[HSE] KNaZn₃O₄ (potassium sodium zinc oxide) (space group Cm, #8), +2.25% biaxial strain parallel to (001), zero out-of-plane strain: computed min. direct gap = 2.744 eV
[GGA-PBEsol] ScGaV2O8 (space group P-1): cell volume per atom = 10.1 Å³/atom
[r²SCAN] Ag2Cu3 (space group R-3m), on the lattice of Rh2Cu3: bulk modulus B = 222 GPa
[HISS] Ba2Cu2Cd2Te5 (space group P1), P1 order with 56% unlike pairs (remark: doubtful: it includes the strain energy of another functional's geometry): energy relative to the C2/m ordering = 31.92 meV atom⁻¹